DFT results

orthorhombic strontium bismuth tantalum oxide in No. 36, C_O, substitutional site 8b, coordination number 1 with Ta ligands, mean bond length at the site 1.89 Å / r2SCAN / nearest-neighbour C–O distance, charge state +6 1.29 Å / C dopant offset from the lattice site at q = +6 1.29 Å / nearest-neighbour C–Ta distance, charge state -2 1.95 Å / C dopant offset from the lattice site at q = -2 0.23 Å
zirconium(IV) silicate in No. 141, C_i / DD-RSH-CAM / nearest-neighbour C–O distance, charge state +4 1.37 Å / nearest-neighbour C–O distance, charge state +2 1.22 Å / nearest-neighbour C–O distance, charge state 0 1.25 Å / nearest-neighbour C–O distance, charge state -1 1.35 Å / nearest-neighbour C–O distance, charge state -2 1.45 Å